1. Al (space group Fm-3m), randomly placed P atoms on Al sites, 12.0 per 100 lattice sites: DFT-PBEsol volumetric mass density 2.82 g cm⁻³, ΔV/V0 vs. the defect-free crystal with equal site count (uncertainty ≥ 0.5 percentage points) -0.3 %
2. polar orthorhombic (Pca21) Hf0.5Zr0.5O2 with Sm on 12.5% of the cation sites and compensating vacancies on 3.12% of the O sites, stress-free, one quasi-random Hf14Zr14Sm4O62 cell: r²SCAN+rVV10 (remark: the polar phase is strongly distorted) crystallographic density 8.106 g cm⁻³, effective polar-mode frequency 265 1/cm
3. MoSi2 (moly disilicide) (space group I4/mmm, no. 139), Si randomly substituted for Mo, defect-to-lattice-site ratio 12.2:100, corresponding to 37% of the molybdenum positions: DFT-PBEsol (remark: the lattice partly rebuilt itself on relaxing) volumetric mass density 5.05 g cm⁻³, ΔV/V0 vs. the defect-free crystal with equal site count (uncertainty ≥ 0.5 percentage points) 5.3 %
4. bulk solid ZnCl2, framework structure, space group I-42d, 2 formula units per primitive cell: rev-vdW-DF2 dens. 3.066 g cm⁻³, lattice constant a 5.347 Å, lattice constant c 10.329 Å, wavenumber of the lowest-lying optical phonon at the Brillouin zone center 76 1/cm
5. Cd-doped, O-deficient tetragonal ZrO2 (P42/nmc) with Cd on 3.12% of cation sites and compensating vacancies on 1.56% of O sites, zero stress, one Zr31CdO63 special quasirandom structure (SQS): r²SCAN+rVV10 crystallographic density 6.094 g cm⁻³, effective polar-mode frequency 212 1/cm
6. solid Hf(C5Me5)(C6H13N2)(Me)2 (C6H13N2 has SMILES CCN=C(C)[N-]CC), crystal type: molecular, space group: P212121, formula units per primitive cell: 4: rev-vdW-DF2 dens. 1.593 g cm⁻³, shortest cell axis length 8.016 Å, second-largest lattice constant 15.214 Å, largest unit cell dimension 15.629 Å
7. monoclinic HfO2, space group P21/c, film constrained in plane to the (101) net of the polar phase, biaxially strained by +1%, in its own energetically favored orientation: r²SCAN+rVV10 (remark: the monoclinic phase is strongly distorted) crystallographic density 9.755 g cm⁻³, effective polar-mode frequency 198 1/cm
8. Te-doped tetragonal ZrO2 (P42/nmc) with 6.25% of the cation sites substituted, zero stress, one Zr30Te2O64 special quasirandom structure (SQS): r²SCAN+rVV10 crystallographic density 6.115 g cm⁻³, effective polar-mode frequency 195 1/cm
9. polar orthorhombic (Pca21) HfO2 with In on 6.25% of the cation sites and compensating vacancies on 1.56% of the O sites, (111) film at -2% biaxial strain, one quasi-random Hf30In2O63 cell: r²SCAN+rVV10 crystallographic density 10.500 g cm⁻³, effective polar-mode frequency 320 1/cm
10. Ba-doped monoclinic HfO2 (P21/c) with Ba on 3.12% of cation sites and charge-compensating vacancies on 1.56% of O sites, zero stress, one Hf31BaO63 special quasirandom structure (SQS): r²SCAN+rVV10 crystallographic density 10.048 g cm⁻³, effective polar-mode frequency 338 1/cm
11. HfO2 with the monoclinic P21/c structure and dual cation substitution by La (6.25%) and Nb (6.25%), on a (001) polar-phase template at +2% epitaxial strain, in its own energetically favored orientation, one Hf28La2Nb2O64 quasirandom configuration: r²SCAN+rVV10 crystallographic density 9.576 g cm⁻³, effective polar-mode frequency 320 1/cm
12. polar orthorhombic (Pca21) Hf0.5Zr0.5O2 with Gd on 3.12% of the cation sites, Sc on 3.12% of the cation sites and compensating vacancies on 1.56% of the O sites, stress-free, one quasi-random Hf15Zr15GdScO63 cell: r²SCAN+rVV10 crystallographic density 8.097 g cm⁻³, effective polar-mode frequency 301 1/cm
13. Hf0.5Zr0.5O2 in the polar orthorhombic Pca2_1 structure with La replacing 3.12% and Gd replacing 3.12% of the cations, charge-balanced by vacancies on 1.56% of the O sites, zero stress, one Hf15Zr15LaGdO63 special quasirandom structure (SQS): r²SCAN+rVV10 crystallographic density 8.169 g cm⁻³, effective polar-mode frequency 299 1/cm
14. amorphous Ta40W35Si25, without spin: DFT-r2SCAN (remark: not checked against measurements; a learned potential made the glass) mass-to-volume ratio 14.70 g cm⁻³, density of states at the Fermi level 0.52 states/(eV atom)
15. tetragonal P42/nmc HfO2 co-doped with V on 6.25% of cation sites and N on 3.12% of anion sites, zero stress, one Hf30V2O62N2 special quasirandom structure (SQS): r²SCAN+rVV10 (remark: the tetragonal cell is distorted, and is tetragonal only on average) crystallographic density 10.179 g cm⁻³, effective polar-mode frequency 109 1/cm
16. Mo (molybdenum) (space group Im-3m, no. 229), carbon atoms inserted at random interstitial positions, defect-to-lattice-site ratio 6.0:100: DFT-PBEsol volumetric mass density 10.2 g cm⁻³, ΔV/V0 vs. the defect-free crystal with equal site count (uncertainty ≥ 0.5 percentage points) 3.2 %
17. polar orthorhombic (Pca21) Hf0.5Zr0.5O2 with Lu on 6.25% of the cation sites and compensating vacancies on 1.56% of the O sites, (001) film at -2% biaxial strain, one quasi-random Hf15Zr15Lu2O63 cell: r²SCAN+rVV10 crystallographic density 8.535 g cm⁻³, effective polar-mode frequency 322 1/cm
18. Ba+W co-substituted ZrO2 with the tetragonal P42/nmc structure (cation-site fractions: 6.25% Ba, 6.25% W), zero stress, one Zr28Ba2W2O64 special quasirandom structure (SQS): r²SCAN+rVV10 (remark: the tetragonal cell is distorted, and is tetragonal only on average) crystallographic density 6.288 g cm⁻³, effective polar-mode frequency 225 1/cm
19. Sb-doped monoclinic HfO2 (P21/c) with Sb on 18.8% of cation sites and charge-compensating vacancies on 4.69% of O sites, zero stress, one Hf26Sb6O61 special quasirandom structure (SQS): r²SCAN+rVV10 crystallographic density 9.278 g cm⁻³, effective polar-mode frequency 309 1/cm
20. Be-doped monoclinic Hf0.5Zr0.5O2 (P21/c) with Be on 3.12% of cation sites and charge-compensating vacancies on 1.56% of O sites, on a (111) polar-phase template at 0% epitaxial strain, in its own energetically favored orientation, one Zr16Hf15BeO63 quasirandom configuration: r²SCAN+rVV10 (remark: the monoclinic phase is strongly distorted) crystallographic density 7.615 g cm⁻³, effective polar-mode frequency 272 1/cm
21. wurtzite AlN alloyed with Ga and Gd at 16.7% and 16.7% of the cation sites, respectively, zero stress, one Al32Ga8Gd8N48 special quasirandom structure (SQS): r²SCAN+rVV10 crystallographic density 4.964 g cm⁻³, effective polar phonon frequency perpendicular to the c axis 569 1/cm, effective polar phonon frequency (∥ c) 509 1/cm
22. wurtzite AlN with Ca on 8.33% of the cation sites and Hf on 8.33% of the cation sites, (0001) film at -3% biaxial strain, one quasi-random Al40Ca4Hf4N48 cell: r²SCAN+rVV10 crystallographic density 4.212 g cm⁻³, effective polar phonon frequency perpendicular to the c axis 650 1/cm, effective polar phonon frequency (∥ c) 579 1/cm
23. wurtzite GaN alloyed with Ca and Ti at 16.7% and 16.7% of the cation sites, respectively, (0001)-oriented film at -2% biaxial strain, single Ga32Ca8Ti8N48 special quasirandom structure: r²SCAN+rVV10 crystallographic density 5.162 g cm⁻³, effective polar phonon frequency perpendicular to the c axis 525 1/cm, effective polar phonon frequency (∥ c) 474 1/cm
24. wurtzite Al0.75Sc0.25N with Ca on 4.17% of the cation sites and Zr on 4.17% of the cation sites, stress-free, one quasi-random Al32Sc12Zr2Ca2N48 cell: r²SCAN+rVV10 crystallographic density 3.470 g cm⁻³, effective polar phonon frequency perpendicular to the c axis 599 1/cm, effective polar phonon frequency (∥ c) 488 1/cm